r2SCAN+rVV10 predicts that C₁₃H₆F₅N in P-1 has a hole effective mass at 3° from the c axis of 1.3 m0, a hole mass 7° off the (010) normal of 13 m0 and a hole effective mass at 2 degrees from the direction perpendicular to the bc plane of 37 m0.
r2SCAN+U predicts that Na2FeF5 in C2/c has a hole effective mass mh* at 2° from [100] of 34 m0 and a b-axis hole effective mass of 46 m0.
r2SCAN+rVV10 gives C8H2Ni2O6 in R3m a c-axis hole mass mh,c of 7.4 m0.
r2SCAN+rVV10 predicts that Sn2GeTe3 in Pm has a hole effective mass at 17° from the c axis of 0.059 m0, a hole effective mass at 17 degrees from the direction perpendicular to the bc plane of 0.11 m0 and a b-axis hole effective mass of 0.17 m0.